{"compound": "In2Pd(100)", "space_group": "I4/mcm", "system": "6.5 Å thick film", "method": "r2SCAN+D3(BJ)", "γ_surf [J/m^2]": 1.10}
{"compound": "AlCu2(001)", "space_group": "I41/amd", "system": "11.1 Å thick film", "method": "DFT-HSE06", "remark": "doubtful: it includes the strain energy of another functional's geometry", "γ_surf [J/m^2]": 1.44}